1. AlRh₂Li₅Si₂ (R3m), element: Al: DFT-r2SCAN average screening-induced shift of the aluminum 2p3/2 level 0.36 eV
2. AlIr₃Tm₂ (P6₃/mmc), element: Al: DFT-r2SCAN average screening-induced shift of the aluminum 2p3/2 level 0.37 eV
3. RuCu2AlSi (P4/nmm), element: Al: DFT-r2SCAN average screening-induced shift of the aluminum 2p3/2 level 0.43 eV